First-principles data

- amorphous InGaZnO4 of low density (5.24 g/cm³), O atom (bonded to 2 In and 1 Ga at 1.84 to 2.11 Å), defect-free, quenched sample 5: r²SCAN (remark: such values missed their lab check; a learned potential made the glass) NQCC C_Q for ¹⁷O 4.87 MHz, asymmetry η_Q of the quadrupole coupling tensor 0.29